DFT results

Mg$_{4}$Pt$_{2}$AgPd$_{5}$ (C2/m)
functional: HSE06
N(E) within ~0.4 eV of E$_{F}$: 0.276 states/eV per atom

Sr$_{2}$Pt$_{3}$Al$_{4}$Ge (P-4m2), $\mathrm{In_{Ge}}$ center, substitution level 1/4
functional: PBEsol
N(E) within ~0.4 eV of E$_{F}$: 0.493 states/eV per atom

TiWCoPtSi$_{4}$ (Cm)
functional: r2SCAN
density: 8.919 g/cm3
⟨d$_{NN}$⟩: 2.404 Å
lattice constant a: 9.968 Å
cell parameter along the b axis: 6.299 Å
cell length c: 8.669 Å
∠(a, c) of the conventional cell: 125.1 degrees

Ru$_{2}$Ge (Pnma)
functional: r2SCAN
N(E) within ~0.4 eV of E$_{F}$: 0.819 states/eV per atom

ScZrGa$_{4}$ (Imm2), (010) surface plane, 9.8 Å thick layer
functional: r2SCAN+SOC
remark: doubtful: it includes the strain energy of another functional's geometry
surface energy: 1.61 J m-2

Ca$_{2}$InBi$_{5}$ (I4/mmm), neutral $\mathrm{Ca_{Bi}}$ center (next to 6 Bi, 4 Ca and 2 In), cell size N$_{atoms}$ = 32
functional: GAM
N(E) within ~0.4 eV of E$_{F}$: 0.541 states/eV per atom

zinc-blende SnC (F-43m), neutral $\mathrm{C_{Sn}}$ center, 32-atom supercell, C-rich conditions
functional: r2SCAN
energy of formation: 5.54 eV

YNbSi (I4/mmm), (001) surface plane, 15.5 Å thick layer
functional: r2SCAN
N(E) within ~0.2 eV of E$_{F}$: 0.765 states/eV per atom

YFe$_{2}$BSi (I4mm), (100) surface plane, 5.6 Å thick layer
functional: PBEsol
N(E) within ~0.2 eV of E$_{F}$: 0.796 states/eV per atom
highest spin moment of any atom: 1.984 μ_B

cubic ZnSe, $\mathrm{Sn_{Se}}$ center, substitution level 1/16
functional: r2SCAN
net spin magnetization integrated over the cell: 2 μ_B
highest spin moment of any atom: 0.399 μ_B

ordered Hf$_{0.25}$Zr$_{0.75}$Se$_{2}$ (R-3m), ultrathin sheet, 3 ML
functional: HISS+SOC
valence band maximum below the vacuum level: 6.27 eV

PtCu8 (I4/mmm), (001) surface, 3.6 Å film
functional: PET-MAD-S 1.6 (machine-learned potential)
surface energy: 1.81 J m-2

Cs$_{5}$AuAs$_{2}$ (R-3m), (11-20) surface plane, 12.3 Å thick layer
functional: HSE12
valence band maximum below the vacuum level: 2.00 eV

Y$_{3}$AgZn$_{2}$ (P4/mmm), (110) surface plane, 5.0 Å thick layer
functional: WC
N(E) within ~0.2 eV of E$_{F}$: 1.354 states/eV per atom

NiCu$_{2}$Al$_{2}$ (Cm)
functional: PBEsol
elastic Debye temperature θ$_{D}$: 402.8 K

Sc3RhGa3Si2 (P-62m)
functional: PBEsol+DMFT
maximum PM-phase persistent d-shell moment: 0.041 μ_B
largest instantaneous d-shell magnetic moment: 1.171 μ_B
m*/m$_{band}$: 1.010